Simulation summary

We ran DFT-PBE on TaZrV$_2$Si$_4$ (Pmm2) and found that its calculated bandgap energy is 0.00 eV.
When SnSb$_2$O$_6$ (R3) (R3-ordered, unlike-pair fraction 50%) is calculated with DFT-PBEsol, the calculated bandgap energy is 1.35 eV.
When thiogallate-type CdAl$_2$S$_4$ (under biaxial strain of +2% in the (110) plane, other dimensions fixed) is calculated with HSE06@PBE, the calculated bandgap energy is 3.82 eV. Experiment gives unstrained CdAl2S4 (tetragonal, I-4) a band gap of 4.2 eV (approximate).
We ran revTPSS on HgZnS$_2$ (R3m) and found that its calculated bandgap energy is 0.50 eV.
We ran DFT (r2SCAN) on NiSi2 (Fm-3m) (+3% biaxial strain in the (111) plane) and found that its calculated bandgap energy is 0.00 eV.
We ran SCAN on Pb$_2$ZrTiO$_6$ (P4mm) and found that its calculated bandgap energy is 2.78 eV.
When LaAlO3 (I4/mcm) (+3% biaxial strain in the (001) plane, other dimensions held) is calculated with PBE0@PBE, the calculated bandgap energy is 6.11 eV. As measured, unstrained LaAlO3 (amorphous) has a band gap of 5.6 eV.
We ran DFT-PBE on CaCeZr$_2$O$_7$ (Imma) (-1.5% biaxial strain parallel to (100)) and found that its calculated bandgap energy is 1.21 eV.
When zinc-blende InP (F$\bar{4}$3m) (+1.2% biaxial strain parallel to (001)) is calculated with r²SCAN0, the calculated bandgap energy is 2.23 eV. Experimentally, unstrained InP (zincblende, F-43m) has a band gap of 1.29 eV (300 K).
We ran DFT (LDA) on Mn$_2$SnTiO$_6$ (R3) and found that its calculated bandgap energy is 0.33 eV.
When K2RuCl3Br3 (R3m, No. 160) (+2% biaxial strain parallel to (0001)) is calculated with revPBE, the calculated bandgap energy is 0.00 eV.
We ran MS2 on ZrWC (Ima2) and found that its calculated bandgap energy is 0.00 eV.